Computed values

We ran r2SCAN on a neutral zirconium-on-palladium antisite defect in orthorhombic ZrPdSb (Pnma, No. 62) (24-atom supercell) and found that its mean outward displacement of first-shell atoms from the defect site is 0.130 angstrom and its largest displacement of a host atom is 0.273 angstrom.